Calculated properties

Ca₂O₄Ti (space group Fd3̄m), temperature: 300 by r2SCAN => lattice thermal conductivity κL in the c direction at 300 K from the phonon BTE with the r2SCAN functional 13.12 W/m·K
Cd₄S₃Se (space group P4̄3m), temperature: 300, grain: 50 by r2SCAN => lattice thermal conductivity κL in the c direction at 300 K from the phonon BTE with the r2SCAN functional 8.83 W/m·K, κL/κL,bulk for a grain size of 50 nm (r2SCAN, 300 K) 32 %